DFT (r2SCAN) gives a neutral vacant Ir site (VIr) in In4IrLa in Pmma (24-atom simulation cell) (remark: doubtful: the average over energy may be far from the value at the Fermi level itself, and can even change the other way) a mean density of states in a window of roughly ±0.4 eV centred on EF of 0.388 states/eV per atom.